The reaction [C5H7O2]* + Hf(NMe2)4 → NMe2* + [C5H7O2]Hf(NMe2)3* (Hf(NMe2)4 = tetrakis(dimethylamido)hafnium) at a full inhibitor layer of acetylacetone (enol) (bound by Hacac + OH* → C5H7O2* + H2O; 3.1 per nm²) on a-Ta2O5 slab with 4.7 surface OH per nm² (simulation cell cross-section 1.27 nm²) was studied in r2SCAN+rVV10 (remark: an unconfirmed saddle; one patch of a glass that a learned potential made; the slab has a lower form), where its net Bader charge of the reacting Ta atom at the TS equals 2.97 e, its net Bader charge of the reacting O atom at the TS equals -1.26 e, its net Bader charge of the reacting Hf atom at the TS equals 2.48 e and its net Bader charge of the reacting N atom at the TS equals -1.25 e.